Computed values

Br6OsTl2 [I4/mmm]
functional: r2SCAN+rVV10 shifted to the HSE06 gap
refractive index at 589 nm (across c): 2.55
refractive index at 589 nm (along c): 2.77

As2Ba5OS [Cmc21]
functional: r2SCAN+rVV10 shifted to the HSE06 gap
refractive index at 589 nm (along a): 2.87
refractive index at 589 nm (along b): 3.11
refractive index at 589 nm (along c): 3.04